Compound, Symmetry, Functional, Distance to the next valence band [eV]
KCaCuCl4, "P2_1/m, No. 11", r²SCAN+rVV10, 0.03
KCeCuTe3, "Cmcm, No. 63", r²SCAN+rVV10, 0.03
C12H7LaN2O7, Cc, r²SCAN+rVV10, 0.00
Na2UTiO6, "R3, No. 146", r2SCAN meta-GGA, 0.16
HoY2Ag3S6, "C2/m, No. 12", r²SCAN+rVV10, 0.00
C10H13AgO2S2, "P-1, No. 2", r²SCAN+rVV10, 0.32
RbC2O2, "C2/m, No. 12", r2SCAN meta-GGA, 0.49
Y3ScO6, "Ia-3, No. 206", r2SCAN meta-GGA, 0.00
caesium cobaltinitrite (Cs3Co(NO2)6), "Fm-3, No. 202", r²SCAN+U, 0.00
Na2YInO4, "P2/m, No. 10", r2SCAN meta-GGA, 0.00
RbCaP3O9, "P-6c2, No. 188", r2SCAN meta-GGA, 0.06
cubic antiperovskite Ca3PN, -, r2SCAN meta-GGA, 0.00
CaAlNbO5, "C2/c, No. 15", r2SCAN meta-GGA, 0.11
SrCaAg2Br6, R3, r²SCAN+rVV10, 0.00
Nd6WO12, "R-3, No. 148", r2SCAN meta-GGA, 0.00
Cs3Tl3SrBr8, "R-3m, No. 166", r²SCAN+rVV10, 0.02